DFT-r2SCAN run on interstitial Sb in organosilicate glass (SiCOH) with a CH3/Si ratio of 2/3, averaged over the lowest-energy site in each cell (remark: not checked against measurements; the glass is a bond-switching model) finished: (+/2+) double donor level above the valence band = 0.30 eV, (0/+) donor level above the valence band = 2.46 eV, (-/0) acceptor level above the valence band = 4.69 eV
r2SCAN+rVV10 run on wurtzite GaN doped with 41.7% Sc on the cation sites, (0001) thin film under -1% biaxial strain, one quasirandom Ga28Sc20N48 supercell finished: ECN(Ga) = 4.0, average bond distance of Ga to its bonded neighbors = 1.958 angstrom, ECN(Sc) = 4.0, average bond distance of Sc to its bonded neighbors = 2.071 angstrom, ECN(N) = 3.9, average bond distance of N to its bonded neighbors = 1.997 angstrom
ωB97M-V//ωB97X-D3(BJ) run on gaseous IrOCl4, name: tetrachlorooxoiridium (remark: spin-contaminated) finished: anion relaxation energy (E_relaxed − E_neutral geometry) = -0.68 eV
DFT-PBEsol run on Mo (molybdenum) [Im-3m], vacancy-mediated jump of one Zr solute atom into an adjacent vacant Mo site, hop length 2.73 Å, hop vector (0.5, 0.5, 0.5) in units of the lattice vectors a, b, c (remark: not checked against measurements) finished: saddle-point energy relative to the initial state = 0.79 eV
HSE06 + Boltzmann transport with a constant mean free path run on YPtGe (yttrium platinum germanide) [Pnma], r²SCAN geometry, b < a < c setting (remark: not checked against measurements) finished: [ρ(B) − ρ(0)]/ρ(0) (orbital, B ⊥ J, mean of three axes, Bλ = 100 T nm) = 2.3 %, [ρ(B) − ρ(0)]/ρ(0) (orbital, B ⊥ J, mean of three axes, Bλ = 1000 T nm) = 48 %, orbital Δρ/ρ (B ∥ I, three-axis average, Bℓ = 100 T nm) = 1.4 %, orbital Δρ/ρ (B ∥ I, three-axis average, Bℓ = 1000 T nm) = 25 %
transition-state theory on r2SCAN+rVV10 run on OH-terminated amorphous SiO2 (4.1 OH nm⁻²), bis(cyclopentadienyl)dimethylhafnium adsorbed on a full inhibitor layer of bis(dimethylamino)dimethylsilane (bound by SiMe2(NMe2)2 + H* → SiC4H12N* + C2H7N; 2.1 per nm²), less one molecule per cell,, surface cell area 1.45 nm², p = 10 Pa (remark: not checked against measurements; one patch of a glass that a learned potential made; the reference layer relaxed to a lower form; the slab has a lower form; with estimated vibrations) finished: common logarithm of the fraction of sites occupied by the intact molecule at equilibrium at 250 °C, disregarding reactions = -6.9
DD-PBE0 run on fluorine substituting for oxygen in amorphous indium zinc oxide with In:Zn = 1:3, at an O site with original bond lengths of 1.93, 2.02 and 2.03 Å (Zn–O) and 2.11 Å (In–O) (remark: a learned potential made the glass; not checked against measurements; one site in one model) finished: (-/+) transition level below the conduction band = -0.48 eV
BEEF-vdW on rev-vdW-DF2 geometries run on bare m-ZrO2(-111) surface, ordered monolayer of the amine C4H11N (R-NH2 → RNH2*, R = butyl), 2.25 molecules/nm², 1 per cell (remark: this kind of calculation missed its lab check; such changes were mostly too negative) finished: work function shift ΔΦ on coating (vacuum-level step, excluding band bending) = -1.32 eV
r2SCAN+rVV10 run on Y/Ta co-substituted rutile TiO2 (1 Y and 1 Ta per 8 f.u., each replacing one Ti), lowest in energy of the arrangements tried, relaxed to σ_ij = 0, Cm space group, indexed on the ideal rutile cell with a ≤ b (remark: this method missed its lab check; the cell is polar, so this may be a frozen ferroelectric's response; undoped rutile TiO2 comes out much too soft) finished: soft-mode frequency along the a axis = 26 cm⁻¹, soft-mode frequency ω_s in the b direction = 26 cm⁻¹, c-axis soft-mode frequency = 91 cm⁻¹, soft-mode fraction of the ionic dielectric tensor component ε_ion,aa = 0.37, proportion of the ionic dielectric response along b arising from the soft phonon = 0.37, soft-mode share of the c-axis lattice permittivity = 0.48
rev-vdW-DF2 run on SiCl2I2 surface species on C54-TiSi2(131) with Si and Ti in the outermost layer (axis lengths a < b < c) (remark: an adsorbate has partly split; some starts fell apart, so it may be short-lived) finished: length of the longest Si-I bond within the adsorbed species = 3.05 angstrom
B2GP-PLYP-D3(BJ)//ωB97X-D3(BJ) run on electron-induced dipolar dissociation of gaseous H2CS into S⁻ and CH2⁺ (remark: not checked against measurements) finished: thermochemical reaction threshold ΔE(0 K) = 13.72 eV
RPBE//rev-vdW-DF2 run on reaction W(Cp)* + O* → W* + cyclo[CH(O)CHCHCHCH]* on W(110) (remark: the saddle is only one stage's, and another may be higher; the barrier may be too low, as DFT didn't follow the whole path; DFT didn't follow the whole path) finished: activation energy E_a (reference: reactants adsorbed separately) = 3.00 eV
r2SCAN+rVV10 run on AlN(0001) with three NH2 and one NH3 per four surface Al atoms, reaction N-H* + Hf(OtBu)4 → N-Hf(OtBu)3* + tBuOH (Hf(OtBu)4 = tetrakis(tert-butoxo)hafnium), surface cell area 1.00 nm² (remark: crowded by its periodic images; the polar slab has an unscreened field) finished: H–O separation at the saddle point for the bond that forms = 1.14 angstrom, Hf–N separation at the saddle point for the bond that forms = 2.28 angstrom, d_TS(N–H) of the bond cleaved in the reaction = 1.37 angstrom, d_TS(Hf–O) of the bond cleaved in the reaction = 2.26 angstrom, lower bound for the imaginary normal-mode frequency of the first-order saddle point = 164 cm⁻¹, zero-point correction to the activation energy measured from the separated reactants = 0.04 eV
ωB97X-D3(BJ) run on gaseous IrBr⁺, quartet, cation of: iridium monobromide finished: E_ZPE = 0.021 eV, vibrational constant ω_e = 333 cm⁻¹
rev-vdW-DF2 run on pseudomorphic Ir on Mg(0001) (remark: the same calculation in r2SCAN+rVV10 missed its lab check on wetting) finished: formation energy per atom of monolayer 1 relative to the unstrained bulk metal (negative = wetting) = 1.42 eV, energy cost per atom of growing monolayer 2 from strain-free bulk metal = 1.12 eV, energy cost per atom of growing monolayer 3 from strain-free bulk metal = 0.60 eV, change in surface energy on adding the first monolayer, relative to the bulk metal = 2.58 J/m^2, adsorption energy per atom of the first monolayer, free-atom reference (positive = exothermic) = 6.29 eV, subsurface burial energy of the first monolayer, per atom (negative if burial is favored) = -1.44 eV
HSE06 on r2SCAN geometries run on a-InGaZnO4, O atom (bonded to 1 In, 2 Ga and 1 Zn at 1.91 to 2.33 Å), sample 1, generated by quenching, no defect introduced (remark: such values missed their lab check; a learned potential made the glass) finished: oxygen-17 quadrupolar coupling C_Q = -3.08 MHz
DFT-PBEsol run on Pca2₁ ZrO2 with 6.25% Sr on cation sites, compensated by vacancies on 3.12% of O sites, (001) thin film under -2% biaxial strain, one quasirandom Zr30Sr2O62 supercell (remark: not checked against measurements) finished: cell parameter a = 5.173 angstrom, b lattice parameter = 4.955 angstrom, unit-cell dimension along the c axis = 5.194 angstrom
r2SCAN+rVV10 run on 2-atom Mo cluster on bare W-terminated WC(0001), most stable of the structures adsorbed flat finished: shortest Mo-Mo distance in the cluster = 2.26 angstrom, closest contact with a surface W atom = 2.52 angstrom, total Bader charge of the cluster = -0.20 e, cluster net spin magnetic moment from Hirshfeld analysis = 0.0 μ_B, energy to detach the cluster from the support with its shape held frozen (positive if bound) = 7.13 eV
HSE06 on r2SCAN+rVV10 geometries run on Sc-doped rocksalt AlN with 25% of the cation sites substituted, stress-free, Al36Sc12N48 SQS supercell, one configuration (remark: the same calculation in r2SCAN+rVV10 missed its lab check) finished: energy above the wurtzite phase = 160.3 meV per formula unit
PBE0-D3(BJ) run on gaseous [Mo(OEt)4]2 (remark: a ground state's spin is unsure) finished: energy of the broken-symmetry singlet relative to the quintet = -11.2 kJ/mol
ωB97X-D3(BJ) run on gaseous W(CO)4(OH2), name: aquatetracarbonyltungsten finished: Hirshfeld charge q(W) = 0.13 e, algebraically smallest Hirshfeld charge of an individual carbon monoxide ligand = -0.14 e, Hirshfeld charge of the most positive CO ligand = -0.08 e, Hirshfeld charge on the aqua ligand = 0.30 e
HSE06 + Boltzmann transport with a constant mean free path run on La3TiSb5 (lanthanum titanium antimonide) [P6_3/mcm], r2SCAN-optimized geometry (remark: the same calculation in r2SCAN missed its lab check; without dispersion, so weakly bound layers or chains may lie too far apart; the mean Hall coefficient's sign depends on the scattering that is assumed; so anisotropic that a polycrystal's value can lie far from the mean) finished: initial slope dρ_H/dB of the ordinary Hall resistivity for B ∥ a at 295 K (negative if electron-like) = 6.51 ×10⁻¹⁰ m³/C, ordinary weak-field Hall coefficient at 295 K with the field along the c axis (negative for electron-like carriers) = -13.9 ×10⁻¹⁰ m³/C, orientationally averaged weak-field ordinary Hall coefficient at 295 K = -0.288 ×10⁻¹⁰ m³/C
B2GP-PLYP-D3(BJ)//ωB97X-D3(BJ) run on gaseous MoO(NH2)2, name: diamidooxomolybdenum (remark: not checked against measurements) finished: anion vertical detachment energy = 1.07 eV
ωB97M-V//ωB97X-D3(BJ) run on gas-phase dissociation GeMe(CF3)⁻ → Ge(CF3) + CH3⁻ (remark: not checked against measurements) finished: ΔE of dissociation at 0 K = 4.13 eV